According to r²SCAN, Li$_2$ZnGeSe$_4$ in I-42m has an energy of formation of -0.90 eV per atom.
According to PBEsol, Ta$_3$Ni$_4$Cu in Pmmm has an energy of formation of -0.09 eV per atom.
At the PBEsol level, Ti$_2$WB$_2$ in P4/mbm shows an energy of formation of -0.70 eV per atom.
According to HSE06, CrIn$_2$Se$_2$S$_2$ in Imma (FM) (remark: doubtful: it includes the strain energy of another functional's geometry) has an energy of formation of -0.72 eV per atom.
According to PBEsol, Na$_3$CrO$_4$ in I-42m has an energy of formation of -1.83 eV per atom.
According to rev-vdW-DF2, TlInBiH in P3m1 has an energy of formation of 0.12 eV per atom.
At the PBEsol level, HgPb$_3$S$_2$SeTe in I4mm shows an energy of formation of -0.36 eV per atom.
At the PBEsol level, Cd$_2$SnS$_3$ in P-3m1 shows an energy of formation of -0.51 eV per atom.
According to SCAN, Pt3SeS3Te2 in P3m1 (remark: doubtful: it includes the strain energy of another functional's geometry) has an energy of formation of -0.45 eV per atom.
At the MACE-MPA-0 (machine-learned potential) level, PbMgSSe in Cm shows an energy of formation of -0.87 eV per atom.
At the PBEsol level, W$_2$Ru in I4/mmm shows an energy of formation of 0.27 eV per atom.
At the PBEsol level, Au$_9$CuAg$_2$ in Cmmm shows an energy of formation of -0.02 eV per atom.
At the MACE-MPA-0 (machine-learned potential) level, LaOs$_2$Ge$_2$ in I4/mmm shows an energy of formation of -0.43 eV per atom.
At the HSE06 level, RbGeO in I4/mmm (remark: doubtful: it includes the strain energy of another functional's geometry) shows an energy of formation of -0.79 eV per atom.
At the r²SCAN level, TaCoCu$_2$Al$_4$ in P4/mmm (remark: doubtful: it includes the strain energy of another functional's geometry) shows an energy of formation of -0.18 eV per atom.
At the PBEsol level, BaC$_4$O$_4$ in I4$_1$/amd shows an energy of formation of -1.20 eV per atom.